First-principles data

| crystal | symmetry | functional | result |
|---|---|---|---|
| C7H16N2O4S | P-1 | r²SCAN+rVV10 shifted to the HSE06 gap | direct-transition absorption onset at α = 1 × 10⁴ cm⁻¹ 6.14 eV; calculated energy difference ΔE (absorption onset minus band gap) 0.12 eV; direct-transition absorption onset at α = 10 × 10⁴ cm⁻¹ 7.80 eV; α_dir(589 nm) 0.00 per μm; ideal solar conversion efficiency of a 0.5 micron thick PV cell without phonon-assisted absorption 0.0 % |
| SrPt6Ga12 | R-3m | r2SCAN meta-GGA | abs. cross section per particle volume (small sphere in water, 400–700 nm) 11 μm²/μm³; abs. cross section per particle volume (small sphere in water, 700–1350 nm) 3.3 μm²/μm³ |
| Ba2Au3ZnIn4 | P-4m2 | r2SCAN meta-GGA | ε_1 at 633 nm -13; imaginary dielectric function ε_2(633 nm) 19 |
| KTaS4 | C2/c | r²SCAN+rVV10 | E_f -1.06 eV per atom |